Computed values

formula  symmetry  theory  theoretical energy gap [eV]
BeZnTe2  P3m1  PBEsol  1.60